formula & space group & theory & energy of mixing ΔE$_{mix}$ (reference states: NaInH$_4$ and NaAlH$_4$, both in space group Cmcm) [meV/atom] \\
\hline
Na2AlInH8 & Amm2 & RPA@r2SCAN & 2.665 \\